{"compound": "reaction RuF5* → RuF4* + F* on Ru/Si-terminated CsCl-type RuSi(110) precovered with 14.4 Si per nm²", "system": "periodic surface cell of 0.97 square nanometres", "method": "RPBE//rev-vdW-DF2", "remark": "no saddle was found on the path; further bonds break past the saddle", "E_max(proposed path) − E(gas-phase reactant) [eV]": -3.97}
{"compound": "reaction AlH3(N(CH3)3)* → AlH3* + N(CH3)3* on Al/Co-terminated CoAl(110) precovered with 6.6 Cl per nm²", "system": "periodic surface cell of 0.91 square nanometres", "method": "rev-vdW-DF2", "remark": "this method missed its lab check on clean surfaces' barriers; no saddle was found on the path", "E_max(proposed path) − E(gas-phase reactant) [eV]": -1.78}
{"compound": "reaction AlI3* → AlI2* + I* on Al-terminated θ-CuAl2(001) precovered with 3.8 (Cp) per nm²", "system": "periodic surface cell of 1.83 square nanometres", "method": "rev-vdW-DF2", "remark": "this method missed its lab check on clean surfaces' barriers; the search may have missed a lower arrangement of the layer; no saddle, and the path may rise further", "E_max(proposed path) − E(gas-phase reactant) [eV]": 0.31}
{"compound": "the reaction HI* → H* + I* on Rh(111) precovered with 11.9 F per nm²", "system": "1.01 nm² cell", "method": "r2SCAN+rVV10//rev-vdW-DF2", "remark": "the same calculation in rev-vdW-DF2 missed its lab check on clean surfaces' barriers; any barrier to entering the layer is left out; no saddle, as the path falls straight to the products; the slab's lower magnetic state isn't used", "E_max(proposed path) − E(gas-phase reactant) [eV]": -0.60}
{"compound": "Mo(C6H6)2(ads) → Mo(C6H6)(ads) + C6H6(ads) on H-covered Mo(321), initial H coverage 10.8 atoms nm⁻²", "system": "periodic surface cell of 1.67 square nanometres", "method": "rev-vdW-DF2", "remark": "this method missed its lab check on clean surfaces' barriers; no saddle, and the path may rise further", "E_max(proposed path) − E(gas-phase reactant) [eV]": -3.01}
{"compound": "step BH3* → BH2* + H* on hfac-precovered Ir(111) (1.9 hfac/nm²)", "system": "1.61 nm² cell, hfac: hexafluoroacetylacetonate", "method": "optB88-vdW//rev-vdW-DF2", "remark": "the same calculation in rev-vdW-DF2 missed its lab check on clean surfaces' barriers; any barrier to entering the layer is left out; no saddle was found on the path", "E_max(proposed path) − E(gas-phase reactant) [eV]": -2.21}
{"compound": "surface dissociation step H2O2(ad) → 2 OH(ad) on tungsten(110)", "method": "optB88-vdW//rev-vdW-DF2", "remark": "the same calculation in rev-vdW-DF2 missed its lab check; no saddle, as the path falls straight to the products; a reactant or product has no intact minimum", "E_max(proposed path) − E(gas-phase reactant) [eV]": -0.97}
{"compound": "the reaction IrCl3* → IrCl2* + Cl* on Si-terminated IrSi(011) (axes b < a < c) precovered with 12.7 H per nm²", "system": "1.57 nm² cell", "method": "optB88-vdW//rev-vdW-DF2", "remark": "the same calculation in rev-vdW-DF2 missed its lab check on clean surfaces' barriers; the barrier may be too high, as the path starts above the reactants' lowest state; no saddle, and the path may rise further", "E_max(proposed path) − E(gas-phase reactant) [eV]": -2.96}
{"compound": "cleavage of AlI3* into AlI2* + I* on an Al3Ta(110) slab terminated by Al and pre-covered by 3.6 N(CH3)2 per nm²", "system": "periodic surface cell of 1.4 square nanometres", "method": "RPBE//rev-vdW-DF2", "remark": "the layer rearranges into a higher form than its reference, and a lower one may exist; no saddle, and the path may rise further", "E_max(proposed path) − E(gas-phase reactant) [eV]": 1.73}
{"compound": "AlI3(ads) → AlI2(ads) + I(ads) on iPr-amd-precovered (1.2 nm⁻²) Al/Ni-terminated NiAl(110)", "system": "1.64 nm² cell, iPr-amd: N,N'-diisopropylacetamidinate", "method": "optB88-vdW//rev-vdW-DF2", "remark": "the same calculation in rev-vdW-DF2 missed its lab check on clean surfaces' barriers; no saddle was found on the path; the top lies below the separated reactants or products", "E_max(proposed path) − E(gas-phase reactant) [eV]": -1.92}
{"compound": "H loss from SiH3N(CH3)2* to give SiH2N(CH3)2* and H* on the Si-terminated (112) facet of tetragonal-phase MoSi2 already carrying 19.4 Mo adatoms per nm²", "system": "periodic surface cell of 1.24 square nanometres", "method": "rev-vdW-DF2", "remark": "this method missed its lab check on clean surfaces' barriers; the surface itself rearranges; the layer rearranges into a lower form than its reference; the barrier may be far too high, as the top wasn't joined to the reactant; no saddle, as the path falls straight to the products; further bonds break past the saddle", "E_max(proposed path) − E(gas-phase reactant) [eV]": -3.31}
{"compound": "reaction Ti(N(CH3)2)2Cl2* → Ti(N(CH3)2)Cl2* + N(CH3)2* on Al-terminated Al3Ti(110) precovered with 17.1 Al per nm²", "system": "periodic surface cell of 1.4 square nanometres", "method": "rev-vdW-DF2", "remark": "this method missed its lab check on clean surfaces' barriers; no saddle was found on the path", "E_max(proposed path) − E(gas-phase reactant) [eV]": -0.62, "shift in the gas-referenced energy maximum of the proposed path relative to the clean surface [eV]": 0.89}
{"compound": "cleavage of SiH2Cl2* into SiHCl2* + H* on a NbSi2(10-12) slab terminated by Si and pre-covered by 7.8 CH3 per nm²", "system": "periodic surface cell of 1.53 square nanometres", "method": "rev-vdW-DF2", "remark": "this method missed its lab check on clean surfaces' barriers; the surface itself rearranges; the layer rearranges into a higher form than its reference, and a lower one may exist; may include a further rebuilding of the surface; the barrier may be far too high, as the top wasn't joined to the reactant; any barrier to entering the layer is left out; no saddle, as the path falls straight to the products", "E_max(proposed path) − E(gas-phase reactant) [eV]": 0.39}
{"compound": "reaction Si2H6* → 2 SiH3* on Ni/Si-terminated NiSi(111) precovered with 1.9 Me-amd per nm²", "system": "1.54 nm² cell, Me-amd: N,N'-dimethylacetamidinate", "method": "optB88-vdW//rev-vdW-DF2", "remark": "the same calculation in rev-vdW-DF2 missed its lab check on clean surfaces' barriers; the search may have missed a lower arrangement of the layer; the barrier may be far too high, as the top wasn't joined to the reactant; getting through the layer probably has a higher barrier; no saddle, as the path falls straight to the products", "E_max(proposed path) − E(gas-phase reactant) [eV]": 0.13}
{"compound": "surface reaction SiF2I2_ads → SiF2I_ads + I_ads on C54-type TiSi2(131) terminated by both Si and Ti atoms (axis convention a < b < c)", "method": "RPBE//rev-vdW-DF2", "remark": "it probably has a faster way to split; no saddle, as the path falls straight to the products; a reactant or product has no intact minimum", "E_max(proposed path) − E(gas-phase reactant) [eV]": -0.87}
{"compound": "surface reaction AlI3* → AlI2* + I* on RhAl (110), Al/Rh-terminated, carrying 4.9 I per nm² beforehand", "system": "periodic surface cell of 1.01 square nanometres", "method": "optB88-vdW//rev-vdW-DF2", "remark": "the same calculation in rev-vdW-DF2 missed its lab check on clean surfaces' barriers; the barrier may be too high, as the path starts above the reactants' lowest state; any barrier to entering the layer is left out; no saddle, and the path may rise further", "E_max(proposed path) − E(gas-phase reactant) [eV]": -0.22}
{"compound": "decomposition of Si3H8* to SiH3SiH2SiH2* + H* over silicon-terminated TaSi2(10-12) with preadsorbed iodine (6.5 atoms/nm²)", "system": "periodic surface cell of 1.53 square nanometres", "method": "rev-vdW-DF2", "remark": "this method missed its lab check on clean surfaces' barriers; the surface itself rearranges; the search may have missed a lower arrangement of the layer; the barrier may be far too high, as the top wasn't joined to the reactant; no saddle, as the path falls straight to the products; further bonds break past the saddle", "E_max(proposed path) − E(gas-phase reactant) [eV]": 1.44}
{"compound": "SiH3Cl* → SiH3* + Cl* on the Ni-terminated (100) surface of δ-Ni2Si (b < a < c setting) with 5.7 CO/nm² preadsorbed", "system": "periodic surface cell of 1.05 square nanometres", "method": "optB88-vdW//rev-vdW-DF2", "remark": "the same calculation in rev-vdW-DF2 missed its lab check on clean surfaces' barriers; the barrier may be too high, as the path starts above the reactants' lowest state; the layer rearranges into a higher form than its reference, and a lower one may exist; no saddle was found on the path", "E_max(proposed path) − E(gas-phase reactant) [eV]": -0.44, "shift in the gas-referenced energy maximum of the proposed path relative to the clean surface [eV]": 0.61}